DFT-HSE06 gives Ca4PbGeO8 (Cmmm) a heat of formation of -2.24 eV/atom. DFT-PBEsol predicts that orthorhombic BiLa2O4SbTe2 (Amm2) has an electron band mass of 0.17 m_0. DFT-HSE06 gives the point defect C(i)⁰ in tetragonal V-Cu-Ga compound VCuGa2 (P4/mmm) (vs. pure elements, 32 atoms/cell) (remark: doubtful: it includes the strain energy of another functional's geometry) a formation energy E_f of 1.70 eV. DFT-r2SCAN predicts that the point defect V(O)⁰ (next to 1 Fe) in monoclinic YFe2O4 (yttrium iron oxide) (C2/m) (vs. pure elements, 28 atoms/cell) (remark: doubtful: a label or description may not fit the structure that was computed) has a formation energy E_f of 4.09 eV. DFT-r2SCAN gives the point defect O(i)⁰ in cubic LaSc2O4 (lanthanum scandium oxide) (Fd-3m) (vs. pure elements, 56 atoms/cell) a formation energy E_f of -6.49 eV. DFT-PBEsol predicts that a (010)-oriented film of ScBiS2 (scandium bismuth sulfide) (thickness ≈ 7 Å, indexed as {11-20} in the underlying hexagonal cell, Lu substituted for the outermost Sc) (remark: doubtful) has a WF of 3.75 eV. rev-vdW-DF2 gives the point defect Ga(Sn) in tetragonal Sr-Mg-Al-Sn compound SrMgAlSn2 (I-4m2) (1-in-10 replacement) (remark: doubtful: it includes the strain energy of another functional's geometry) a substitutional energy of -0.16 eV. SCAN+rVV10 gives the point defect Pd(Cu) (site 1 of 2) in kesterite copper zinc germanium sulfide (I-4) (1-in-8 replacement) (remark: doubtful) a total spin magnetic moment of the cell of 0.407 μB and a max. atomic spin moment ms of 0.199 μB.